{"formula": "InB₂P₂As", "sg": "P3m1, trigonal", "case": "Ge-for-As substitution, 1 in 4", "xc": "DFT-LDA", "density of states within about 0.4 eV of the Fermi level [states/eV per atom]": 0.126}
{"formula": "PdTa₂Te₆", "sg": "C2/m, monoclinic", "case": "two-dimensional crystal, 2 layers", "xc": "rev-vdW-DF2", "work function [eV]": 4.82}
{"formula": "HfTiNiSi3", "sg": "Amm2", "case": "(010) surface, 5.6 Å film", "xc": "mBEEF", "work function [eV]": 4.54}
{"formula": "(100) SrInP surface", "sg": "Pnma, orthorhombic", "case": "7.4 Å film", "xc": "DFT (PBEsol)", "density of states within about 0.2 eV of the Fermi level [states/eV per atom]": 0.399}
{"formula": "Cu₇Al₆", "sg": "R3̄m, rhombohedral", "xc": "EAM (force field)", "bulk modulus [GPa]": 103}
{"formula": "NiAg3Cu2Al8", "sg": "Pm", "xc": "SevenNet-0 (machine-learned potential)", "remark": "doubtful: it relaxed to a cell whose proportions differ from the given one's by over 8%", "bulk modulus [GPa]": 59}
{"formula": "CsAg₃Se₂", "sg": "C2/m, monoclinic", "xc": "HSE06 hybrid DFT", "computed smallest direct gap [eV]": 0.988}
{"formula": "GaSiGe₂C₃N", "sg": "Pm, monoclinic", "xc": "DFT (PBEsol)", "hole mass (harmonic mean over directions) [m_e]": 0.559, "shear modulus (Hill average) [GPa]": 146.4, "Young's modulus (Hill average) [GPa]": 350.8, "highest zone-centre vibration of the computed cell [cm⁻¹]": 817.3, "energy of mixing from GaSi3C3N and GaGe3C3N in the Pm structure [meV/atom]": 17.64, "Poisson's ratio (Hill average)": 0.198}
{"formula": "Ca₄MgTe₅", "sg": "R3̄m, rhombohedral", "case": "neutral Ca vacancy (site 2 of 2), 30-atom cell, from the pure elements", "xc": "TM", "defect formation energy [eV]": 5.29}
{"formula": "TiIrSi", "sg": "Pnma, orthorhombic", "case": "Sc-for-Ti substitution, 1 in 8", "xc": "r2SCAN meta-GGA", "substitution energy [eV]": -0.39}
{"formula": "Y2IrNi", "sg": "Amm2", "xc": "MACE-MPA-0 (machine-learned potential)", "lowest optical phonon at the zone centre (negative if imaginary) [cm⁻¹]": 98.52}
{"formula": "B5P3AsSb", "sg": "R3m", "case": "Si substituting for P (site 3 of 3), 1 in 12", "xc": "GFN1-xTB (tight binding)", "computed widest gap near the Fermi level [eV]": 1.018, "computed gap between filled and empty levels [eV]": 0.000}
{"formula": "(110) ZrMoO₄ surface", "sg": "I4₁/amd, tetragonal", "case": "3.5 Å film", "xc": "HISS", "electron affinity [eV]": 2.19}
{"formula": "Ni₂Zr₂Ge₃", "sg": "P2₁/m, monoclinic", "xc": "r2SCAN meta-GGA", "density of states within about 0.4 eV of the Fermi level [states/eV per atom]": 0.447}
{"formula": "ordered W₀.₈Mo₀.₂S₁.₄Se₀.₆", "sg": "Cm, monoclinic", "xc": "r2SCAN+D3(BJ)", "lattice constant a [Å]": 27.29, "lattice constant b [Å]": 3.209, "lattice constant c [Å]": 6.596, "density [g/cm³]": 7.596, "mean distance to the nearest neighbour [Å]": 2.425, "β of the conventional cell [°]": 101.9}
{"formula": "YScAl₂N₄", "sg": "R3m, rhombohedral", "xc": "DFT (PBEsol)", "remark": "without LO-TO splitting", "top optical phonon [cm⁻¹]": 704}
{"formula": "6R-tantalum disulfide", "sg": "R3m, rhombohedral", "case": "Bi-for-S substitution (site 4 of 4), 1 in 16", "xc": "rVV10", "substitution energy [eV]": 2.30}
{"formula": "ordered AcOBr₀.₂₅Cl₀.₇₅", "sg": "I4mm, tetragonal", "xc": "DFT-LDA", "remark": "doubtful: it includes the strain energy of another functional's geometry", "energy of mixing from AcOBr and AcOCl in the P4/nmm structure [meV/atom]": 5.347}
{"formula": "(110) CaZnP surface", "sg": "C2/m, monoclinic", "case": "7.4 Å film", "xc": "DFT (PBEsol)", "remark": "doubtful: the gap is so narrow that the bands may be crossed or inverted", "computed band gap [eV]": 0.12}
{"formula": "beta-Ti₃Au", "case": "W-for-Au substitution, 1 in 8", "xc": "BEEF-vdW", "density of states within about 0.4 eV of the Fermi level [states/eV per atom]": 1.313}
{"formula": "LaRhCuZn", "sg": "R3m, rhombohedral", "xc": "MACE-MPA-0 (machine-learned potential)", "energy of formation [eV per atom]": -0.46}
{"formula": "VPt₄S₃Se₇", "sg": "Cm, monoclinic", "case": "Bi-for-Pt substitution (site 4 of 4), 25% Bi", "xc": "HSE06+D3(BJ)", "net spin moment of the cell [μB]": 1.509, "largest spin moment on one atom [μB]": 1.880}
{"formula": "(100) KMnTe₂ surface", "sg": "I4̄m2, tetragonal", "case": "6.4 Å film", "xc": "HSE06 hybrid DFT", "work function [eV]": 4.19}
{"formula": "(010) La₃ScO₆ surface", "sg": "Amm2, orthorhombic", "case": "14.0 Å film", "xc": "HSE06 hybrid DFT", "remark": "doubtful: the cell's symmetry or starting geometry may have kept it from a lower structure", "computed band gap [eV]": 3.80}
{"formula": "Y2Sc3In2N7", "sg": "R3m", "case": "Zr substituting for Sc (site 3 of 3), 1 in 9", "xc": "HSE06 hybrid DFT", "remark": "doubtful: it includes the strain energy of another functional's geometry", "substitution energy [eV]": 0.27}
{"formula": "Cu₃Al", "sg": "Pmmn, orthorhombic", "case": "Ga-for-Cu substitution (site 1 of 2), 1 in 24", "xc": "r2SCAN meta-GGA", "lattice constant a [Å]": 4.192, "lattice constant b [Å]": 5.194, "lattice constant c [Å]": 4.470, "mean distance from the doped site to its 12 nearest neighbours [Å]": 2.608, "change in volume per atom [%]": 0.982}
{"formula": "Ti4NiAg", "sg": "P4/mmm", "xc": "r2SCAN meta-GGA", "density of states within about 0.4 eV of the Fermi level [states/eV per atom]": 0.708, "shear modulus (Hill average) [GPa]": 55.99, "Young's modulus (Hill average) [GPa]": 147.4, "elastic constant C11 [GPa]": 226.7, "elastic constant C12 [GPa]": 67.18, "elastic constant C13 [GPa]": 114.3}
{"formula": "Ti5Rh4Pt", "sg": "P4/mmm", "xc": "r2SCAN+SOC", "density of states within about 0.2 eV of the Fermi level [states/eV per atom]": 1.080}
{"formula": "KTlSe2", "sg": "I4/mcm", "xc": "HSE06 hybrid DFT", "computed band gap [eV]": 1.97}
{"formula": "PtIn₂", "sg": "Fm3̄m, cubic", "case": "Ta-for-Pt substitution, 1 in 8", "xc": "TPSS", "density of states within about 0.4 eV of the Fermi level [states/eV per atom]": 0.459}
{"formula": "TiNi₂Si₆", "sg": "P3̄m1, trigonal", "xc": "r2SCAN meta-GGA", "density of states within about 0.4 eV of the Fermi level [states/eV per atom]": 0.341}
{"formula": "LiRhS₂", "sg": "P3̄m1, trigonal", "xc": "DFT-LDA", "remark": "doubtful: it includes the strain energy of another functional's geometry", "energy of formation [eV per atom]": -0.97}